DFT results

AgPtH2Cl8 [C2/m]
functional: r²SCAN+rVV10
me* along c: 1.1 m_0
electron mass parallel to the b-axis: 5.8 m_0
electron effective mass along the a axis: 12 m_0

Rb3Sr2NpS6 [C2/m, No. 12]
functional: r²SCAN+rVV10
electron mass parallel to the b-axis: 2.6 m_0
me* (3° from [100]): 6.7 m_0
electron m* at 3° relative to the a–b plane normal: 18 m_0

Ca3MoN4 [Pmn21, No. 31]
functional: DFT-r2SCAN
me* along c: 1.9 m_0
electron effective mass along the a axis: 2.0 m_0
electron mass parallel to the b-axis: 3.2 m_0

PbGdCuS3 [Cmcm]
functional: DFT-r2SCAN
electron effective mass along the a axis: 0.71 m_0
electron mass parallel to the b-axis: 0.81 m_0
me* along c: 3.8 m_0

C10H16N4O5 [C2/c]
functional: r²SCAN+rVV10
me* at 17° from [10−1]: 21 m_0
electron mass parallel to the b-axis: 24 m_0

Ag2MnCl4 [I-42m, No. 121]
functional: r²SCAN+U+rVV10
in-plane (ab) electron effective mass: 0.42 m_0
me* along c: 0.40 m_0

ordered RaTe0.25Se0.75 [Pmmm, No. 47]
functional: r²SCAN+rVV10
electron mass parallel to the b-axis: 0.41 m_0
electron effective mass along the a axis: 0.45 m_0
me* along c: 0.45 m_0

Hg2AsCl [Pmma, No. 51]
functional: r²SCAN+rVV10
electron mass parallel to the b-axis: 0.050 m_0
me* along c: 0.23 m_0
electron effective mass along the a axis: 0.28 m_0

BaCa2SbAs [P4mm]
functional: r²SCAN+rVV10
in-plane (ab) electron effective mass: 0.39 m_0
me* along c: 1.7 m_0

barium hydroxide bromide [P63mc, No. 186]
functional: DFT-r2SCAN
in-plane (ab) electron effective mass: 0.39 m_0
me* along c: 0.40 m_0

Mn3SnO8 [P2, No. 3]
functional: r²SCAN+U
electron mass parallel to the b-axis: 1.0 m_0
me* (22° from [100]): 1.5 m_0
me* at 19° from [101]: 4.1 m_0

Bi2Cu2ZrO4Se2 [I4/mmm, No. 139]
functional: DFT-r2SCAN
in-plane (ab) electron effective mass: 0.18 m_0
me* along c: 0.51 m_0

Sr3SnSe4 [Pmm2, No. 25]
functional: r²SCAN+rVV10
me* along c: 0.15 m_0
electron effective mass along the a axis: 0.30 m_0
electron mass parallel to the b-axis: 15 m_0

Na2DySbTe4 [P2/m, No. 10]
functional: r²SCAN+rVV10
electron mass parallel to the b-axis: 0.14 m_0
me* (2° from [100]): 0.29 m_0
electron m* at 2° relative to the a–b plane normal: 0.45 m_0

YAuTe2 [Cm, No. 8]
functional: r²SCAN+rVV10
electron mass parallel to the b-axis: 0.32 m_0
me* along c: 0.68 m_0
electron effective mass m* parallel to the reciprocal axis a*: 26 m_0

Cs3Hg2Cl7 [I4/mmm, No. 139]
functional: r²SCAN+rVV10
in-plane (ab) electron effective mass: 0.33 m_0
me* along c: 1.6 m_0